First-principles data

When Si3C (No. 156) is calculated with PBEsol, the ρph(300 K) in the ab plane is 44.56 μΩ cm, the 300 K lattice-scattering resistivity along c is 137.5 μΩ cm, the EPC constant λ is 0.530 and the electronic mean free path ℓ at 300 K is 4.686 nm.